Within HSE06, Cu₂CdSnSe₃S (space group #8) is found to have an electron effective mass of 0.10 m_e.